Computed values

crystal  case  theory  bond length d_O–H in the product for the bond formed in the reaction [Å]
SiO2(101) surface in the α-cristobalite phase with a silanol number of 4.9 OH/nm² (single silanols)  etch step (*O)ZrF3 + HCl(g) → *OH + ZrClF3(g) (HCl breaking the last Zr-O back bond; once the site has reacted with 2 HF; Zr in place of the reacting Si atom; the site also has a dative bond to *OH), 1.63 nm² cell  r²SCAN+rVV10  0.98